Computed values

At the rev-vdW-DF2 level, CH3OH adsorbed on Mo(110) precovered with 7.1 F per nm² (1.12 nm² cell) (remark: this method missed its lab check on clean surfaces) shows an adsorption energy E_ads (negative = bound) of -0.93 eV and a change in E_ads with respect to the pristine surface (positive = less strongly bound) of -0.09 eV.

At the ωB97M-V//r²SCAN+rVV10 level, 2,2,6,6-tetramethyl-3,5-heptanedione (enol) adsorbed on Si(100)-(2×1), with one OH and one H on each dimer, and every OH on the same side of the row (not dissociated, surface concentration 0.42E14 cm-2) (remark: not checked against measurements) shows an adsorption energy (negative if bound) of -0.90 eV.

At the HSE06-D3//r²SCAN+rVV10 level, AlMe3 adsorbed on bare Ge(100), with buckled dimers (p(2×2)) (not dissociated, surface concentration 0.78E14 cm-2) (remark: the same calculation in r2SCAN+rVV10 missed its lab check; counts from the monomer, though the vapour can be largely dimers; at best metastable, as a reacted form is lower in r2SCAN+rVV10) shows an adsorption energy (negative if bound) of -0.91 eV.

According to rev-vdW-DF2//r²SCAN+rVV10, imidazole adsorbed on β-Si3N4(0001) with 6.0 F and 6.0 NH per nm² (not dissociated, surface concentration 0.67E14 cm-2) (remark: not checked against measurements) has an adsorption energy (negative if bound) of -0.51 eV.

At the HSE06-D3//r²SCAN+rVV10 level, NH3 adsorbed on α-cristobalite SiO2(101) with 4.9 OCH3 per nm² (coverage 0.61 per nm², intact) (remark: not checked against measurements; distant slab atoms move, so it may depend on the cell's size; at best metastable, as a reacted form is lower in r2SCAN+rVV10) shows an adsorption energy (negative if bound) of -0.29 eV.

At the rev-vdW-DF2 level, Ir(111) with adsorbed CO2 (remark: this method missed its lab check) shows an adsorption energy E_ads (negative = bound) of -0.17 eV and an E_f [H2O(g)/CH4(g)/H2(g) reference] of 1.81 eV.

According to r²SCAN+rVV10, pyridine adsorbed on Ru(0001), with a quarter layer of O in hcp hollows (2×2) (not dissociated, surface concentration 0.99E14 cm-2) (remark: not checked against measurements) has an adsorption energy (negative if bound) of -1.59 eV.

At the RPBE-D3//r²SCAN+rVV10 level, Hf(MeCp)2Me(OMe) adsorbed on hydroxylated anatase TiO2(001), with 4.7 terminal OH per nm² (not dissociated, surface concentration 0.39E14 cm-2) (remark: not checked against measurements; the real surface's reconstruction is left out) shows an adsorption energy (negative if bound) of -1.28 eV.

According to RPBE-D3//r²SCAN+rVV10, butanal adsorbed on bare Cu2O(111) (coverage 0.81 per nm², intact) has an adsorption energy (negative if bound) of -1.20 eV.

At the RPBE level, CH3 on clean C54-TiSi2(001) (not dissociated, surface concentration 0.64E14 cm-2) (remark: not checked against measurements; the thin slab distorts; the surface is metastable, as it has a lower form) shows an adsorption energy (negative if bound) of -1.85 eV.

According to r²SCAN+rVV10, the SiCl4 adsorption complex on OH-covered amorphous HfO2, with 6.7 OH groups/nm² (not dissociated, surface concentration 0.84E14 cm-2) (remark: not checked against measurements; one small patch, and a learned potential made the glass; at best metastable, as a reacted form is lower in r2SCAN+rVV10) has an adsorption energy (negative if bound) of -1.48 eV.

At the r²SCAN+rVV10//rev-vdW-DF2 level, SiHBr3 surface species on an MoSi2(112) slab (tetragonal, Si-terminated) (remark: the same calculation in rev-vdW-DF2 missed its lab check) shows an adsorption energy E_ads (negative = bound) of -0.53 eV and an E_f [HBr(g)/SiH4(g)/H2(g) reference] of -2.93 eV.

At the RPBE-D3//r²SCAN+rVV10 level, aniline adsorbed on amorphous Al2O3 with 7.2 OH per nm² (coverage 0.90 per nm², intact) (remark: not checked against measurements; one small patch, and a learned potential made the glass; the surface is metastable, as it has a lower form) shows an adsorption energy (negative if bound) of -1.39 eV.

According to ωB97M-V//r²SCAN+rVV10, H2S on hydroxylated m-ZrO2(-111) (2.3 terminal OH, 2.3 bridging OH, 2.3 H2O per nm²) (not dissociated, surface concentration 0.75E14 cm-2) (remark: not checked against measurements) has an adsorption energy (negative if bound) of -0.66 eV.

At the r²SCAN+rVV10//rev-vdW-DF2 level, adsorbed HCHO on β-phase Mo2N(001) with a mixed Mo–N termination (remark: the same calculation in rev-vdW-DF2 missed its lab check) shows an adsorption energy E_ads (negative = bound) of -2.54 eV and an E_f [CH4(g)/H2O(g)/H2(g) reference] of 0.07 eV.

According to rev-vdW-DF2//r²SCAN+rVV10, NiCp2 adsorbed on a free monolayer of MoS2 (not dissociated, surface concentration 0.72E14 cm-2) (remark: not checked against measurements) has an adsorption energy (negative if bound) of -0.55 eV.

According to r²SCAN+rVV10, Hf(NMe2)4 adsorbed on W(110), with half a layer of O in threefold hollows (2×1) (not dissociated, surface concentration 0.88E14 cm-2) (remark: not checked against measurements; partly dissociated, with a bond stretched by over 18%; at best metastable, as a reacted form is lower in r2SCAN+rVV10) has an adsorption energy (negative if bound) of -3.05 eV.